Calculated properties

r²SCAN run on Zr₂TcCo (Fm-3m), (331) facet finished: surface energy per unit area = 2.38 J m-2
r²SCAN run on AgHgAsO₄ (Cmcm), (010) facet (remark: perhaps lowered by a distortion) finished: surface energy per unit area = 0.49 J m-2
r²SCAN run on C₄N₆ (Cmce), (201) facet finished: surface energy per unit area = 0.06 J m-2
r²SCAN run on Ti₆VIr₅ (Cmmm), (132) facet finished: surface energy per unit area = 2.15 J m-2
r²SCAN run on Na₃RuH₇ (P4₂/mnm), (111) facet (remark: perhaps lowered by a distortion) finished: surface energy per unit area = 0.37 J m-2
r²SCAN run on Co3Pd8 (C2/m), (010) surface finished: surface energy per unit area = 1.77 J m-2
r²SCAN run on LiAlTiO₄ (Imma), (013) facet finished: surface energy per unit area = 1.46 J m-2
r2SCAN+rVV10 run on NaPH₂ (C2/c), (110) facet finished: surface energy per unit area = 0.22 J m-2
r²SCAN run on RaRhP (P2₁3), (110) facet finished: surface energy per unit area = 0.78 J m-2
r²SCAN run on TlV₃O₉ (C2/c), (111) facet (remark: may be polar) finished: surface energy per unit area = 0.50 J m-2
r²SCAN run on HfTiIr (Imma), (211) facet finished: surface energy per unit area = 2.33 J m-2
r²SCAN run on BaSi₆N₈ (Imm2), (310) facet finished: surface energy per unit area = 2.22 J m-2